Calculated properties

Q: What does HSE give for the vacancy–Zn complex (V_N–Zn_Al) in wurtzite AlN (charge +1, spin 1/2, about Cs symmetry, nucleus: Zn with 3 N at 1.95 to 1.97 Å, part of the defect, 3.38 Å from the atom with the most spin)?
A: The CQ(⁶⁷Zn) is 60.6 MHz, the EFG asymmetry parameter η is 0.07, the ∫(ρ↑ − ρ↓) dV over the atom's Voronoi cell is 0.125 electrons, the atomic s spin population ρs (PAW sphere) is 0.001 electrons, the atomic p spin population ρp (PAW sphere) is 0.021 electrons and the d-orbital spin population in the atom's PAW sphere is 0.008 electrons.

Q: What does PBEsol on HSE06 geometries give for Pb replacing Zn (Pb_Zn) in B4 ZnO (charge +1, spin 1/2, about C3v symmetry, nucleus: Zn with 4 O at 1.95 to 2.01 Å, 3.31 Å from the atom with the most spin, mean of 3 alike)?
A: The CQ(⁶⁷Zn) is 12.1 MHz and the ∫(ρ↑ − ρ↓) dV over the atom's Voronoi cell is 0.003 electrons.

Task: estimate the DD-PBE0 on HSE06 geometries result for the Zn–Zn complex (Zn_In–Zn_In) in bixbyite In₂O₃ (charge -1, spin 1/2, on the In site with 6 O at a mean 2.18 Å and the In site with 6 O at a mean 2.19 Å, about C1 symmetry, nucleus: Zn with 6 O at 2.07 to 2.25 Å, part of the defect, 2.07 Å from the atom with the most spin) (remark: this charge is never the stable one; the sign means little, as η is near 1).
Answer: CQ(⁶⁷Zn) 10.3 MHz

Q: What does r²SCAN on HSE06 geometries give for the Zr–Zn complex (Zr_Ga–Zn_Ga) in β-Ga₂O₃ (charge +1, spin 1/2, on the Ga site with 4 O at a mean 1.84 Å and the Ga site with 6 O at a mean 2.00 Å, about C1 symmetry, nucleus: Zn with 4 O at 1.90 to 1.98 Å, part of the defect, 1.98 Å from the atom with the most spin)?
A: The CQ(⁶⁷Zn) is 19.8 MHz and the ∫(ρ↑ − ρ↓) dV over the atom's Voronoi cell is 0.009 electrons.

Q: What does PBEsol on HSE06 geometries give for the Zn–Zn complex (Zn_Al–Zn_Al) in sapphire (Al₂O₃) (charge -1, spin 1/2, about C1 symmetry, nucleus: Zn with 6 O at 1.92 to 2.16 Å, part of the defect, 2.08 Å from the atom with the most spin) (remark: HSE06, which gave the structure, may spread the hole too far)?
A: The CQ(⁶⁷Zn) is 18.5 MHz and the ∫(ρ↑ − ρ↓) dV over the atom's Voronoi cell is 0.092 electrons.

Task: estimate the PBEsol on HSE06 geometries result for F on N's site next to Zn on Ga's site in wurtzite GaN (P63mc) (charge 0, spin 1/2, about C1 symmetry, nucleus: Zn with 3 N at 1.96 to 1.98 Å and 1 F at 2.20 Å, part of the defect, 3.43 Å from the atom with the most spin) (remark: this charge is never the stable one).
Answer: CQ(⁶⁷Zn) 53.2 MHz and ∫(ρ↑ − ρ↓) dV over the atom's Voronoi cell 0.025 electrons

Q: What does r²SCAN on HSE06 geometries give for N on O's site next to N on O's site in InGaZnO4 (P2/m) (Ga and Zn ordered in rows, charge -1, spin 1/2, on the O site with 2 Ga and 2 Zn at a mean 2.03 Å and the O site with 2 Ga and 2 Zn at a mean 2.03 Å, about C1 symmetry, nucleus: Zn with 1 N at 1.98 Å and 3 O at 1.98 to 2.01 Å, 1.98 Å from the atom with the most spin)?
A: The CQ(⁶⁷Zn) is -12.9 MHz and the ∫(ρ↑ − ρ↓) dV over the atom's Voronoi cell is 0.006 electrons.